Calculations on Pt2ZnSi2 (C2/m) with hybrid DFT (HSE06) yield an incompressibility of 161 GPa.

With MACE-MPA-0 (machine-learned potential), we obtain for LiZrPdIn (#215) an incompressibility of 80 GPa.

With MACE-MPA-0 (machine-learned potential), we obtain for NbAs2 (#12) (initial structure: C2/m) an incompressibility of 141 GPa.

Calculations on NaLiZnS2 (#8) (fixed NaLiMnS2 cell) with PET-OMat-S (machine-learned potential) yield an incompressibility of 33 GPa.

Calculations on HgMg7S6Se2 (#156) with DFT (PBEsol) yield an incompressibility of 56 GPa.

With Stillinger-Weber (force field), we obtain for Cd2Zn2SeTe3 (#38) an incompressibility of 52 GPa.

Calculations on Hf4GaO8 (#216) with DFT (PBEsol) yield an incompressibility of 115 GPa.

Calculations on Ta3Ni (Pm-3n) with EAM (force field) yield an incompressibility of 139 GPa.

With DFT (r2SCAN), we obtain for Au6InSb (#139) an incompressibility of 114 GPa.

With hybrid DFT (HSE06), we obtain for Cu3Au-type VPt3 an incompressibility of 240 GPa.

Calculations on IrAu7 (#225) with vdW-DF2 yield an incompressibility of 106 GPa.

With MACE-MPA-0 (machine-learned potential), we obtain for VCd3 (#221) an incompressibility of 62 GPa.

Calculations on KZnCl3 (#221) with DFT (r2SCAN) yield an incompressibility of 42 GPa.

Calculations on Ir4As4TeS3 (#146) with MACE-MPA-0+D3(BJ) (machine-learned potential) yield an incompressibility of 184 GPa.

Calculations on TaV7 (I4/mmm) with PET-MAD-S 1.6 (machine-learned potential) yield an incompressibility of 142 GPa.

With MACE-MPA-0 (machine-learned potential), we obtain for BaCaNi2Si2 (#99) (remark: doubtful: it relaxed to a cell whose proportions differ from the given one's by over 8%) an incompressibility of 34 GPa.